Calculated properties

formula & symmetry & method & D_calc [g/cm³] & energy above the convex hull of competing phases [meV per atom] & cohesion energy [eV atom⁻¹] \\
\hline
Ge1 Pb1 S1 Te1 & Pmn2_1 & PBE & 6.55 & 33 & 3.34 \\